## alpha-BeO, P on the Be site, defect charge of +1
PBEsol results
remark: from a small supercell, whose images affect the defect strongly; rough, as an atom is too loosely held to be harmonic
on-site force constant of P (softest direction): 19.1 eV/Å²
on-site force constant of P (intermediate direction): 24.1 eV/Å²
on-site force constant of P (stiffest direction): 28.5 eV/Å²